Calculated properties

Compound  Space group  System  Theory  Remark  Result
Co4PdPt3  I4/mmm, #139  -  PBEsol+SOC  -  density of states within about 0.2 eV of the Fermi level 1.185 states/eV per atom; largest spin moment on one atom 1.857 μB; largest orbital moment on one atom, in size 0.105 μB
MgY2Ag  P4/mmm  -  vdW-DF3-opt1  -  density of states within about 0.2 eV of the Fermi level 0.948 states/eV per atom; mean Fermi velocity 2.557 10⁵ m/s; shear modulus (Hill average) 28.73 GPa; Young's modulus (Hill average) 73.64 GPa; elastic constant C11 84.12 GPa; elastic constant C12 50.51 GPa
NbIr5Al4  P4/mmm, #123  -  HSE12+SOC  -  density of states within about 0.2 eV of the Fermi level 0.154 states/eV per atom
CoNiSi2  Pmc21, #26  -  rev-vdW-DF2  -  density of states within about 0.2 eV of the Fermi level 0.333 states/eV per atom
IrPdCuGa  F-43m, #216  at p = 2.5 GPa  PBEsol  -  density of states within about 0.2 eV of the Fermi level 0.351 states/eV per atom; mean Fermi velocity 5.654 10⁵ m/s
YSc2InN  P4/mmm, #123  +1.5% [110] uniaxial strain  HSE06  -  density of states within about 0.2 eV of the Fermi level 0.406 states/eV per atom; energy relative to the unstrained cell 2.956 meV/atom; uniaxial stress, positive in tension 3.239 GPa
MoSi2-type Au2Al  I4/mmm, #139  -  LDA  -  density of states within about 0.2 eV of the Fermi level 0.229 states/eV per atom; mean Fermi velocity 11.82 10⁵ m/s
TiPtS3Se  P3m1  +1.6% biaxial strain in the (0001) plane, other dimensions held  rVV10  -  density of states within about 0.2 eV of the Fermi level 0.319 states/eV per atom; energy relative to the unstrained cell 5.530 meV/atom; mean in-plane stress, positive in tension 2.662 GPa
CsWBr6  R-3m  +4.5% biaxial strain in the (0001) plane, other dimensions held  AM05  -  density of states within about 0.2 eV of the Fermi level 1.463 states/eV per atom
Co2NiZnN  P4/mmm, #123  -  r²SCAN-L  -  density of states within about 0.2 eV of the Fermi level 0.697 states/eV per atom; spin polarisation near the Fermi level -49.28 %; largest spin moment on one atom 1.149 μB
ScAuAg2  P4mm  -  r²SCAN+SOC  -  density of states within about 0.2 eV of the Fermi level 0.402 states/eV per atom; mean Fermi velocity 5.912 10⁵ m/s
CuAuSn  F-43m, #216  -  GAM  -  density of states within about 0.2 eV of the Fermi level 0.402 states/eV per atom; mean Fermi velocity 10.22 10⁵ m/s; Drude plasma energy (mean over directions) 7.091 eV; resistivity times mean free path, ρλ (mean over directions) 10.20 10⁻¹⁶ Ω m²
WMoSn  I4/mmm, #139  -  AM05  -  density of states within about 0.2 eV of the Fermi level 0.334 states/eV per atom
IrGe2  Fm-3m, #225  -  HISS+SOC  -  density of states within about 0.2 eV of the Fermi level 0.377 states/eV per atom
Nb3Ru4Ir  I4/mmm, #139  -  optB88-vdW  -  density of states within about 0.2 eV of the Fermi level 1.142 states/eV per atom
Pt5Cd  C2/m, #12  -  rVV10  -  density of states within about 0.2 eV of the Fermi level 1.071 states/eV per atom
In5N2As3  R3m  at 3 GPa  WC  -  density of states within about 0.2 eV of the Fermi level 0.097 states/eV per atom
CsRbAuF6  Cm, #8  +3% (010) biaxial strain, out-of-plane dimension fixed  PBEsol  doubtful: the average over energy may be far from the value at the Fermi level itself, and can even change the other way  density of states within about 0.2 eV of the Fermi level 0.598 states/eV per atom
1T-niobium(IV) selenide  -  +1.5% [1-100] uniaxial strain  GFN1-xTB (tight binding)  -  density of states within about 0.2 eV of the Fermi level 1.228 states/eV per atom; mean Fermi velocity 1.991 10⁵ m/s
HfV2N  P4/nmm, #129  in the TiV2N lattice  r2SCAN  -  density of states within about 0.2 eV of the Fermi level 0.846 states/eV per atom
TaPt  Cmcm  -  HSE06  -  density of states within about 0.2 eV of the Fermi level 0.542 states/eV per atom; mean Fermi velocity 4.328 10⁵ m/s
W2VC3  Cm, #8  -  PBEsol  -  density of states within about 0.2 eV of the Fermi level 0.548 states/eV per atom; shear modulus (Hill average) 232.3 GPa; Young's modulus (Hill average) 576.0 GPa; Drude plasma energy (mean over directions) 4.142 eV; resistivity times mean free path, ρλ (mean over directions) 10.89 10⁻¹⁶ Ω m²; Poisson's ratio (Hill average) 0.240
MoAlB4  P6/mmm, #191  -1.6% [1-100] uniaxial strain  r2SCAN  -  density of states within about 0.2 eV of the Fermi level 0.360 states/eV per atom; energy relative to the unstrained cell 3.859 meV/atom; uniaxial stress, positive in tension -8.968 GPa
Sc2HfIr2  P-3m1, #164  +2.25% [11-20] uniaxial strain  BLYP  -  density of states within about 0.2 eV of the Fermi level 0.624 states/eV per atom; energy relative to the unstrained cell 3.622 meV/atom; uniaxial stress, positive in tension 2.535 GPa
SrAuSb  P-6m2  -  BEEF-vdW  -  density of states within about 0.2 eV of the Fermi level 0.100 states/eV per atom
HfNi2P2  I4/mmm, #139  -  WC  -  density of states within about 0.2 eV of the Fermi level 0.371 states/eV per atom
Ti2TaMo3  Cmmm  +1% uniaxial strain along [100]  LDA  -  density of states within about 0.2 eV of the Fermi level 1.344 states/eV per atom; energy relative to the unstrained cell 0.430 meV/atom; uniaxial stress, positive in tension 1.043 GPa
Zr2VSi2Ge  Cmmm, #65  -  PBEsol  -  density of states within about 0.2 eV of the Fermi level 0.755 states/eV per atom; spin polarisation near the Fermi level 12.72 %; largest spin moment on one atom 0.536 μB
TiRuCu4  F-43m, #216  -  LDA  -  density of states within about 0.2 eV of the Fermi level 1.017 states/eV per atom
Sc2CdGa  Fm-3m, #225  in the Sc2ZnGa lattice  r2SCAN  -  density of states within about 0.2 eV of the Fermi level 0.702 states/eV per atom; mean Fermi velocity 2.877 10⁵ m/s
ordered Hf0.5Ti0.5N  Pmma, #51  in the HfMoN2 lattice  mBEEF  -  density of states within about 0.2 eV of the Fermi level 0.419 states/eV per atom
InSH  P-6m2, #187  in the LaSH lattice  HISS  -  density of states within about 0.2 eV of the Fermi level 0.311 states/eV per atom; mean Fermi velocity 5.125 10⁵ m/s